Simulation summary

SZr2 in No. 58 / r2SCAN+rVV10 / average volume per atom: 18.5 Å³/atom
Ba4I5Sb(100) surface in No. 12 / DFT (r2SCAN) / valence band maximum below the vacuum level: 4.23 eV